DFT-HSE06 run on diamond cubic Si, Zn-Cu pair (Zn_Si–Cu_i), charge 0, spin 1/2, about Cs symmetry, nucleus: Si with 4 Si at 2.35 to 2.36 Å, 3.86 Å from the atom with the most spin, mean of 2 alike finished: spin density integrated over the atom's Voronoi cell = 0.025 electrons, local s-channel spin population (PAW-sphere projection) = 0.001 electrons, p-orbital spin population in the atom's PAW sphere = 0.011 electrons